Computed values

We ran r2SCAN on AuGa5Te8 [C2, #5] and found that its calculated widest gap near the Fermi level is 0.233 eV and its calculated gap between filled and empty levels is 0.233 eV.

When a (001)-oriented surface of alpha-cristobalite BeF2 (5.0 Å thick) is calculated with LDA, the ionization energy is 9.6 eV.

When a (010)-oriented surface of Ti3Ge [Cmcm, #63] (9.1 Å thick) is calculated with MVS, the density of states within about 0.2 eV of the Fermi level is 0.891 states/eV per atom.

When a (100)-oriented surface of CePd2Si2 [I4/mmm, #139] (8.3 Å thick) is calculated with PBEsol, the mean distance to the nearest neighbour is 2.516 Å, the distance between the film's outermost nuclei is 6.355 Å and the shortest distance between two atoms is 2.319 Å.